Calculated properties

PBE predicts that the (11-20) PbSb2O6-type strontium metaantimonate surface (10.7 Å thick film) has a mean distance to the closest neighbouring atom of 2.035 Å, a slab thickness between the outermost nuclei of 10.10 Å and a shortest interatomic distance of 1.862 Å.